Computed values

When the bond scission of adsorbed HN(CH3)2 that gives N(CH3)2* and H* on molybdenum (321) is calculated with r2SCAN+rVV10//rev-vdW-DF2 (remark: the same calculation in rev-vdW-DF2 missed its lab check), the activation energy from the adsorbed reactant is 0.63 eV and the energy of the activated complex relative to the reactant in the gas phase is -0.94 eV. When the reaction Ru(Me-amd)2* → Ru(Me-amd)* + Me-amd* on Ru(10-11) (Me-amd: N,N'-dimethylacetamidinate) is calculated with rev-vdW-DF2 (remark: this method missed its lab check; a much lower path may exist; DFT didn't follow the whole path), the activation energy from the adsorbed reactant is 1.67 eV. We ran optB88-vdW//rev-vdW-DF2 on the bond scission of adsorbed CHCHCHCHC that gives CCHCHCHC* and H* on iridium (111) (remark: the same calculation in rev-vdW-DF2 missed its lab check) and found that its activation energy from the adsorbed reactant is 0.55 eV. We ran rev-vdW-DF2 on CCHCHCHCC* → CCHCHCHC* + C* on Rh(211) (remark: this method missed its lab check) and found that its activation energy from the adsorbed reactant is 1.23 eV.